vertical WSe2/SnS heterostructure of monolayers by r²SCAN+rVV10 with HSE06 band edges (remark: this method failed a lab check: barrier for holes) => valence-band offset (SnS minus WSe2) 0.123 eV
CoSi2(111) deposited on ScAlN2(110) [wurtzite (10-10)] by r²SCAN+rVV10 => shortest interatomic distance across the interface 1.79 Å, interfacial dipole shift 2.79 eV
I-43d Th3P4(110) on P63/mmc MoSe2(0001) by r²SCAN+rVV10 => ideal work of separation 0.431 J m-2, shortest interatomic distance across the interface 2.74 Å, interfacial dipole shift -0.155 eV
Al(111) deposited on SrMg2Sb2(0001), lattice match 2 by r²SCAN+rVV10 (remark: this method failed a lab check: work of separation) => ideal work of separation 0.787 J m-2
SnO on WSSe by r²SCAN+rVV10 => interlayer binding energy 13.3 meV Å⁻², interfacial distance 3.81 Å, dipole-induced potential step at the interface -0.0189 eV
Pnma Ca2SiO4(010) on P3221 SiO2(10-10), fit 3 by r²SCAN+rVV10 with HSE06 band edges => valence-band offset (Ca2SiO4 minus SiO2) 1.59 eV, conduction-band offset (Ca2SiO4 minus SiO2) -0.347 eV
β-In0.5Ga1.5O3/β-Ga2O3 on β-Al0.25In0.25Ga1.5O3(001) by a dielectric-dependent hybrid + spin-orbit coupling => conduction-band offset (β-Ga2O3 minus β-In0.5Ga1.5O3) 0.273 eV, calculated energy gap of β-In0.5Ga1.5O3 4.58 eV, calculated energy gap of β-Ga2O3 4.90 eV
CuTe(001) deposited on PbBrF(001) by r²SCAN+rVV10 (remark: this method failed a lab check: work of separation) => ideal work of separation 0.279 J m-2